DFT (r2SCAN) gives IrRhCoAl$_{3}$ (P4mm, #99) a magnetic moment per atom of 0.07 Bohr magnetons per atom.
PET-MAD-S 1.6 (machine-learned potential) predicts that a (010)-oriented AuZn$_{5}$ surface (P2$_{1}$/m, #11) (film 16.0 angstroms in thickness) (remark: doubtful) has a surface formation energy of 0.92 J/m².